Simulation summary

Within PBEsol, Pt substituting for Pd (next to 3 Li, 1 Na and 8 Pd) in NaLiPd6 (C2/m) (under +2% of biaxial strain in the (001) plane ({101} on the underlying tetragonal axes), 4.17% Pt) is found to have a lattice parameter a of 8.940 Å, a b-axis lattice constant of 3.932 Å, a c-axis length of 7.531 Å, an average distance from the dopant site to its 12 nearest neighbors of 2.739 Å and a change in cell volume per atom of 0.130 %.